Simulation summary

crystal	symmetry	case	theory	remark	electron affinity [eV]
Br6Hg2NaRb(11-20) slab	R-3	7.1 Å thick film	DFT (r2SCAN)	doubtful: the cells may differ in a second way, such as a distortion that only some of them made, so their differences needn't come from the stated change	3.9